Mn3O2(TeO3)2 in C2
functional: r2SCAN+U+rVV10
remark: the magnetic order is undecided
energy of the lowest non-ferromagnetic order relative to the ferromagnetic state: -19 meV per magnetic atom

WO3 in Pnma
functional: DFT-HSE06
theoretical minimum direct energy gap: 3.70 eV
volumetric mass density: 6.62 g cm⁻³
E_compound − E_competing phases: 81 meV/atom
observed: WO3 (P21/c): smallest direct gap 3.5 eV (direct optical gap, photoelectrochemical); WO3 (monoclinic, P21/c): density 7.2 g/cm³

HfNbO3N in P21, (110) surface
functional: DFT-r2SCAN
surface energy σ: 1.6 J/m^2

monoclinic InY2CsSe4 in Pm, No. 6
functional: DFT-r2SCAN
theoretical minimum direct energy gap: 2.20 eV

monoclinic Ga4Na3KTe8 in Cc, No. 9
functional: r2SCAN+rVV10
rigidity modulus: 9 GPa
Young's modulus of elasticity: 24 GPa

orthorhombic SnCs2S3 in Cmcm, No. 63, (112) surface plane
functional: DFT-r2SCAN
surface energy σ: 0.2 J/m^2

orthorhombic perovskite AlScO3
functional: r2SCAN (on a learned potential's structures, which DFT didn't relax again where its forces were small, with any size correction from that potential's own relaxations)
remark: here with no correction for the supercell's size
copper interstitial migration energy along the most favorable pathway: 0.46 eV

monoclinic ZnLi6GeSi2Te2Se8 in C2, No. 5
functional: derived from HSE06, and from the study of doping limits (r2SCAN+rVV10, against HSE06's band edges)
width of the Fermi-level window between the doping limits: 0.66 eV

CaMgAlPN4 in P31
functional: DFT-HSE06
theoretical minimum direct energy gap: 4.73 eV

LiGeSe2 in P21/c
functional: r2SCAN+D4
volumetric mass density: 3.99 g cm⁻³
E_compound − E_competing phases: 40 meV/atom
observed: LiGeSe2 (triclinic): density 4.255 g/cm³ (X-ray density)

Pb3Ta2S4 in R-3m, (0001) surface
functional: vdW-DF3-opt2
surface energy σ: 0.5 J/m^2

rhombohedral NiMg2N2 in R-3m, No. 166
functional: DFT-HSE06
theoretical Eg: 3.0 eV

Hf2Zr5B4N4 in R-3m, (01-18) surface
functional: DFT-r2SCAN
WF: 3.3 eV

ScCo7Ga16 in P1
functional: DFT-r2SCAN
magnetic moment: 0.0 μB/atom

CaPtSn in P-62m, (20-21) surface
functional: DFT-r2SCAN
surface energy σ: 0.9 J/m^2

rhombohedral YSiTe3 in R-3, No. 148
functional: r2SCAN+D4
bulk modulus B0: 21 GPa